Computed values

adsorbed Ta(N(CH3)2)5(NH3) → adsorbed Ta(N(CH3)2)5(NH2) + adsorbed H on an N-terminated ε-TaN(10-11) slab; rev-vdW-DF2 (remark: further bonds break past the saddle); length of the breaking N-H bond in the transition state 1.30 Å; magnitude of the imaginary frequency at the transition state in the rigid-slab approximation 1228 cm⁻¹; net Bader charge of the adsorbate at the transition state -0.36 e; E_ZPE(TS) − E_ZPE(IS) -0.15 eV
conversion of surface-bound N2H4 to surface-bound NH2NH and one H adatom on Mo(110) with acac preadsorbed at an areal density of 2.3 nm⁻², 1.75 nm² cell, acac: acetylacetonate; rev-vdW-DF2 (remark: the layer has a lower arrangement that the search missed); length of the breaking N-H bond in the transition state 1.30 Å; magnitude of the imaginary frequency at the transition state in the rigid-slab approximation 1258 cm⁻¹; net Bader charge of the adsorbate at the transition state -0.25 e; E_ZPE(TS) − E_ZPE(IS) -0.19 eV
NH2* + O* -> NH* + OH* on Rh (100); rev-vdW-DF2 (remark: the barrier may be too low, as DFT didn't follow the whole path); length of the breaking N-H bond in the transition state 1.38 Å; H-O separation at the saddle point for the nascent bond 1.14 Å; magnitude of the imaginary frequency at the transition state in the rigid-slab approximation 844 cm⁻¹; net Bader charge of the adsorbate at the transition state -0.92 e; E_ZPE(TS) − E_ZPE(IS) -0.12 eV
the reaction NH3* → NH2* + H* on Ru(0001) precovered with 11.8 F per nm², 1.02 nm² cell; rev-vdW-DF2 (remark: the barrier may be too high, as the path starts above the reactants' lowest state); length of the breaking N-H bond in the transition state 1.52 Å; magnitude of the imaginary frequency at the transition state in the rigid-slab approximation 1089 cm⁻¹; net Bader charge of the adsorbate at the transition state 0.14 e; E_ZPE(TS) − E_ZPE(IS) -0.18 eV